a-HfO2 (6.7 OH/nm²), reaction O-H* + Hf(NMe2)4 → O-Hf(NMe2)3* + HNMe2 (Hf(NMe2)4 = tetrakis(dimethylamido)hafnium) at a full inhibitor layer of ethanethiol (bound by EtSH + OH* → C2H5S* + H2O; 3.3 per nm²), less one molecule per cell,, 1.19 nm² of surface per supercell by optB88-vdW//r²SCAN+rVV10 (remark: not checked against measurements; one patch of a glass that a learned potential made; the separated products may be too high) => reaction energy from the separated reactants to the separated products -1.53 eV
interstitial H in amorphous In-Ga-Zn oxide (In:Ga:Zn = 4:2:3), 168-atom sample no. 2, Fermi level at the conduction band minimum, against ½H2 by HISS (remark: a learned potential made the glass; not checked against measurements) => min. E_f over sites (charge state +1) -1.12 eV, formation energy at the energetically preferred site for net charge -1, taking only the hydride form for the -1 state 0.04 eV, most-stable-site formation energy (charge -1, OH plus two adjacent trapped electrons) 0.04 eV
gas-phase dissociative ionization e⁻ + Mo(CO)4(SMe2) → Mo(CO)3(SMe2)⁺ + CO + 2 e⁻ by r²SCAN-D4//ωB97X-D3(BJ) (remark: not checked against measurements) => thermodynamic threshold energy at 0 K 9.07 eV
the reaction CH2CHC* → CHCHC* + H* on Al-terminated Al3Ti(110) by RPBE//rev-vdW-DF2 => transition-state energy relative to the adsorbed reactant 1.42 eV
CuAl (C2/m), Co on Cu's site, the 4i Cu site whose nearest neighbor is Al at 2.49 Å, cell with β = 125° by RPBE + defect scattering theory (remark: not checked against measurements) => orientationally averaged specific residual resistivity (dilute limit) 4.88 μΩ cm per at.%
amorphous ternary oxide containing gallium and zinc in a mole ratio of 5 to 1, O atom (neighbours Ga at 1.83 Å (which has 4 O), Ga at 1.93 Å (4 O), Ga at 2.13 Å (5 O), Zn at 2.24 Å (4 O)), quenched sample no. 1, free of defects by HSE06 ΔSCF on r²SCAN geometries (remark: not checked against measurements; a learned potential made the glass) => O 1s core-level shift (CLS) from the mean O binding energy in the pristine film 0.35 eV
Al-Zr compound Al3Zr (I4/mmm), D0_23 structure, 0.2 at.% excess Al by PBEsol + transition-state theory with r²SCAN vibrations (remark: the same calculation in r2SCAN missed its lab check on diffusion in compounds; a lower path may exist) => activation energy for net-transport (non-tracer) diffusion of Al along the c axis at 300 °C 3.23 eV, log₁₀ of the c-axis Al diffusivity for net mass transport (not the tracer diffusivity) in cm²/s at 100 °C -43.7, log₁₀ of the c-axis Al diffusivity for net mass transport (not the tracer diffusivity) in cm²/s at 300 °C -28.5, log₁₀ of the c-axis Al diffusivity for net mass transport (not the tracer diffusivity) in cm²/s at 400 °C -24.3
CHCCHO* dissociation to CHCCH* + O* at the (111) surface of copper by r²SCAN+rVV10//rev-vdW-DF2 (remark: not checked against measurements) => reaction energy relative to isolated adsorbed species, without coadsorbate interactions 0.51 eV
In3AlAs4 (indium aluminum arsenide) (P-43m), W_i defect, chemically ordered alloy by r²SCAN+rVV10 with HSE06 band edges (remark: a lower state may be missing; spin-orbit coupling matters here, and is left out; less sure for a partly filled d or f shell) => (2+/3+) CTL above the VBM 0.42 eV, (2+/3+) CTL below the CBM 0.62 eV, (+/2+) CTL above the VBM 0.66 eV, (+/2+) CTL below the CBM 0.38 eV, (0/+) CTL above the VBM 1.02 eV, (0/+) CTL below the CBM 0.02 eV
BN (F-43m), titanium interstitial migration, path: the lowest for long-range travel, charge +2 by HSE06 (remark: a rival form or path lies close; not checked against measurements) => lowest eigenvalue of the saddle-point elastic dipole tensor relative to the orientation-averaged ground state (positive for lattice expansion) -15.5 eV, intermediate principal component of the activation elastic dipole, saddle point minus orientation-averaged ground state (positive if it expands the crystal) 2.7 eV, max. principal value of the migration dipole tensor, transition state minus orientational average of the ground state (> 0 for expansion) 12.9 eV
La-Pd-Cd compound LaPdCd (P-62m), structure optimized with r2SCAN by HSE06 + Boltzmann transport with a constant mean free path (remark: the same calculation in r2SCAN missed its lab check) => apparent charge-carrier density from the modulus of the mean Hall constant at 295 K 4.66 ×10²² cm⁻³, ratio of Hall mobility to mean free path (in nm) at 295 K 0.720 cm2/V·s
oxygen interstitial in a TaN(001)/amorphous HfO2/TaN(001) sandwich with 4.8 additional oxygen atoms per nm², 2.2 Å from the outermost electrode layer at interface 1, areal density 8.0×10¹³ cm⁻² by PBEsol (remark: one site in one model) => number of electrons donated to the metal gate by the defect, Bader partitioning -1.02, Bader partial charge of O -1.19 e
gas-phase reaction Hf(CH3O)(MeCp)2(CH3) + Si(OH)(NH2)3 → Hf(OSi(NH2)3)(CH3O)(MeCp)(CH3) + MeCpH, second reactant: a molecular model of a silanol on nitride; surface modeled: silicon nitride; MeCpH: 1-methylcyclopentadiene by PBE0-D3(BJ)//ωB97X-D3(BJ) (remark: not checked against measurements) => enthalpy of reaction at 298 K -21.7 kJ/mol
B20 CoSi (P213), Cu on Co's site by PBEsol (remark: not checked against measurements) => formation energy change ΔE_form for a -1.5% hydrostatic change in cell volume 58 meV, formation energy change ΔE_form for a +1.5% hydrostatic change in cell volume -57 meV, ΔEf at -2% biaxial strain in the (001) plane 97 meV, ΔEf at +2% biaxial strain in the (001) plane -89 meV, change in defect formation energy at -1% strain under uniaxial stress along [100] 17 meV, change in defect formation energy at +1% strain under uniaxial stress along [100] -16 meV
the gas-phase reaction Al(acac)I2 → AlI2 + acac, acac: acetylacetonate by a collision-limit estimate on PBE0-D3(BJ) with Lindemann falloff (remark: not checked against measurements) => log10 of an upper bound on the rate constant in s⁻¹ at 300 °C, in 100 Pa of N2 -28.3
hydrogen interstitial (H_i) in a-In-Ga-Zn-O with In:Ga:Zn = 2:2:1, 32 sites able to capture electrons sampled, EF − E_CBM = 0 by r2SCAN (remark: a learned potential made the glass) => percentage of sites with q = +1 as the lowest-energy charge state 100 %
Ge-H bond breaking on germanium with H2O as the attacking species (GeH2(GeH3)-H cluster, aq.), adduct-free direct route in pure H₂O, 3 explicit waters in addition to the reactants by r²SCAN-D4/SMD//B3LYP-D4 (remark: this method missed its lab check; the change with temperature is unreliable; ωB97M-V's barriers for Ge and SiGe are far above those from measured etch rates) => base-10 logarithm of the per-bond Eyring rate (s⁻¹) in neat water at 80 °C -13.3, base-10 logarithm of the per-bond Eyring rate (s⁻¹) in neat water at 160 °C -10.0
gaseous Zr(NEtMe)4, name: tetrakis(ethylmethylamido)zirconium (TEMAZ) by ωB97M-V//ωB97X-D3(BJ) => proportion of N 2p character in the vertically ionised molecular orbital 76 %, proportion of H 1s character in the vertically ionised molecular orbital 13 %, proportion of C 2p character in the vertically ionised molecular orbital 6 %, r_rms (ionized orbital, vertical ionization) 2.2 Å
gaseous SiH2Br2⁺, doublet, cation of: dibromosilane by ωB97X-D3(BJ) => net atomic charge of silicon in the Hirshfeld scheme 0.47 e, Hirshfeld charge per H atom 0.00 e, Hirshfeld charge per Br atom 0.26 e, spin population (Hirshfeld) of the silicon atom 0.01, per-atom H Hirshfeld spin population 0.00, per-atom Br Hirshfeld spin population 0.50
Si0.5Ge0.5(100)-(2×1), with one H on each dimer atom, etch step (*Ge)(*GeH)(*Si)SiF + HF(g) + H2O(g) → (*Ge)(*Si)SiF2 + *GeH2 + H2O(g) (HF breaking the Si-Ge dimer bond, with H2O as the proton's relay), at a site where one Si atom starts bonded to F at 1.61, Si at 2.36, Ge at 2.39, Ge at 2.45 Å, 1.22 nm² cell by r²SCAN+rVV10 (remark: one random arrangement of the alloy) => ΔZPE for co-adsorbing both reactant molecules prior to reaction 0.17 eV, change in zero-point energy from the separated reactants to the separated products 0.03 eV
Ir(111) with an adatom, reaction IrCl2(PMe3)* + PMe3(g) → IrCl2(PMe3)2* at the added Ir atom (originally bonded to 3 Ir), 1.59 nm² cell by r²SCAN+rVV10 (remark: not checked against measurements; a state may be metastable) => ΔE_uptake of the ligand -2.33 eV
amorphous 1:3:2 indium-gallium-zinc oxide, O atom (bonded to 1 In and 2 Ga; 2.67 Å from the defect) at an O vacancy holding one H (charge +1; as H on metal; the missing O was bonded to 1 In and 3 Ga; nearest metals Ga at 1.6 Å, Ga at 2.3 Å, In at 2.4 Å, Ga at 2.5 Å and Ga at 3.1 Å) by HSE06 on r²SCAN geometries (remark: such values missed their lab check; a learned potential made the glass) => C_Q(¹⁷O) 5.37 MHz
TiN(111), with a full layer of O in the places of the next N, and H on one O in three, O atom (bonded to 3 Ti of the surface) of reacted O3 (split into O (on Ti) and O2 (on Ti)), coverage 1.08 per nm² by PBEsol ΔSCF on r²SCAN+rVV10 geometries (remark: its lab check passed, but had no case like this; an idealized termination; other products may be lower) => EB(O 1s) (EF = 0, calibrated to one experimental line) 530.70 eV
neutral Mo atom interacting with a neutral Ba atom in vacuum, lowest state found, impact parameter b = 0, vs. Ecm by scalar-relativistic PBE0 (remark: not checked against measurements) => classical turning point at 1000 eV 0.713 Å, classical turning point at 3000 eV 0.513 Å
clean MgO(100) surface, surface Mg atom (bonded to 5 O, and to Cl of the adsorbate; 0.1 Å above the adsorbate-free surface's top heavy atom; one of 2 alike) beside intact adsorbed SiH2Cl2, adsorption density 0.71 nm⁻² by PBEsol ΔSCF on r²SCAN+rVV10 geometries (remark: its lab check passed, but had no case like this; a bond of the surface opens) => ΔBE(Mg 2p3/2) vs. the substrate peak 0.70 eV
Mo(110), with half a layer of O in threefold hollows (2×1), Si atom (in Cl3Si; bonded to 3 Cl, and to O of the surface) of reacted SiCl4 (split into Cl3Si (on O) and Cl (on Mo)), coverage 0.89 per nm² by RPBE ΔSCF on r²SCAN+rVV10 geometries (remark: not checked against measurements; other products may be lower) => Si 2p3/2 BE shift from Si with 4 bonded Cl neighbors in SiCl4 vapor (WF of the adsorbate-free surface added) -1.82 eV
N dopant at the O site of amorphous In-Zn-O with cation ratio In:Zn = 5:1, O site, pre-defect bonds to In of 2.09/2.14/2.19 Å, EF = EC, vs. ½N2 and ½O2 by r2SCAN (remark: a learned potential made the glass; not checked against measurements, and a related check on crystals missed; one site in one model) => E^f (q = +1) 4.52 eV, E^f (q = -1) 4.92 eV
low quartz (SiO2), V_O-As_Si associate, M_tot = 0 μ_B at q = +1, M_tot = 1 μ_B at q = 0, metastable state at q = +1 by HSE06 => mass-weighted atomic displacement between the relaxed +1 and 0 charge states 6.45 amu^½ Å, largest single-atom relaxation between charge states +1 and 0 0.55 Å
β-Si3N4 (P63/m), Ge on Si's site next to interstitial H, charge +1, C1 symmetry, local vibrational mode: the 3rd highest of 4, a bend or wag of H across its bond to N by RPBE at r²SCAN's lattice => harmonic wavenumber ν̃ 1331 cm⁻¹
the aqueous cleavage of the Si-N bond of SiH3-NHSiH3 (a cluster model of hydrogen-rich nitride or polysilazane) by F⁻, 3 further explicit waters, etchant at 1 mol/L, associative path by PBE0-D3(BJ)/SMD//B3LYP-D4 (remark: this method missed its lab check; rough, as its top isn't a saddle; ωB97M-V's Si-N barriers are far below those from measured etch rates) => ΔG‡ at 25 °C (maximum rise in G from the reactants or any prior minimum) 76.1 kJ/mol, log10 of the pseudo-first-order Eyring rate constant per bond in s⁻¹ at 25 °C and 1 mol/L etchant -0.5
clean W(110), reaction Hf(NEtMe)4 → Hf(NEtMe)3* + NEtMe* (Hf(NEtMe)4 = tetrakis(ethylmethylamido)hafnium) at a full inhibitor layer of trimethoxy(propyl)silane (bound by Si(nPr)(OMe)3 → SiC5H13O2* + CH2O* + ½ H2; 2.0 per nm²), at a gas pressure of 10 Pa, in a 1.48 nm² simulation cell by transition-state theory on rev-vdW-DF2//r²SCAN+rVV10 (remark: not checked against measurements; from a constrained structure, not a true saddle; the final products' energy is unknown; the inhibitors move aside, over an unknown barrier; with estimated vibrations) => log₁₀ of the net reaction rate per surface site (s⁻¹) at 150 °C, side reactions ignored -47.2, log₁₀ of the net reaction rate per surface site (s⁻¹) at 250 °C, side reactions ignored -39.6, log₁₀ of the net reaction rate per surface site (s⁻¹) at 350 °C, side reactions ignored -34.3
a free-standing (011) film of 8 cation layers cut from polar orthorhombic (Pca21) ZrO2, polar axis c, with 3 × (O replaced by 2 F) on each face per 38 Å² cell by r²SCAN+rVV10 (remark: not checked against measurements) => relative change in interlayer spacing from the bulk value for cation layers 1 and 2 (layer 1 at the positive face of the polarisation) 2.8 %, relative change in interlayer spacing from the bulk value for cation layers 2 and 3 (layer 1 at the positive face of the polarisation) 6.3 %, relative change in interlayer spacing from the bulk value for cation layers 3 and 4 (layer 1 at the positive face of the polarisation) -0.3 %, relative change in interlayer spacing from the bulk value for cation layers 4 and 5 (layer 1 at the positive face of the polarisation) 0.0 %, relative change in interlayer spacing from the bulk value for cation layers 5 and 6 (layer 1 at the positive face of the polarisation) 0.8 %, relative change in interlayer spacing from the bulk value for cation layers 6 and 7 (layer 1 at the positive face of the polarisation) 2.5 %